Computed values

1. ordered W0.75Mo0.25O3 in Cm: r2SCAN (remark: doubtful) effective mass of electrons 0.42 m_e
2. ordered Ge0.25Si0.75C in P3m1, at a pressure of 20 GPa: GFN1-xTB (tight binding) effective mass of electrons 0.49 m_e
3. ordered Ge0.75Si0.25O2 in R-3, uniaxial strain ε = +0.8% along [1-100]: PBE+D3 effective mass of electrons 0.19 m_e
4. VSeTe, sheet, +3% uniaxial strain along a shortest lattice vector, other dimensions held: PBE (remark: doubtful: the gap is so narrow that the bands may be inverted) effective mass of electrons 0.55 m_e
5. CdY2P2Br2 in R3m: TPSS effective mass of electrons 0.23 m_e
6. ordered SrHf0.5Ti0.5O3 in P4/mmm, uniaxial strain ε = +1% along [100]: r2SCAN effective mass of electrons 0.73 m_e
7. YScN2 in P2/m: r2SCAN (remark: doubtful) effective mass of electrons 0.21 m_e
8. ordered Cd0.8Hg0.2S in I-4m2: PBE effective mass of electrons 0.09 m_e
9. ZrSiO4 in F-43m: PBE effective mass of electrons 0.67 m_e
10. SnSi5 in Imm2: PBEsol (remark: doubtful: the gap is so narrow that the bands may be inverted) effective mass of electrons 0.26 m_e
11. ordered LiTa0.5Nb0.5O3 in R-3, at a pressure of 2 GPa: PBE effective mass of electrons 0.63 m_e
12. ordered Sc0.5Al0.5N in P3m1, ε = -3.6% along [11-20], all other strain components zero: GLLB-SC effective mass of electrons 0.34 m_e
13. PbGeSSe in Pmc21, (010) biaxial strain, ε = -0.5%: PW91 (remark: doubtful) effective mass of electrons 0.23 m_e
14. ordered GeS0.25Se0.5Te0.25 in Pm, ε = +3.6% along [100], all other strain components zero: rev-vdW-DF2 (remark: doubtful) effective mass of electrons 0.23 m_e
15. Sr2H3I in P-3m1, uniaxial strain ε = -2% along [1-100]: PBE effective mass of electrons 0.57 m_e
16. ordered Sn0.5Si0.5O2 in F-43m: r2SCAN effective mass of electrons 0.50 m_e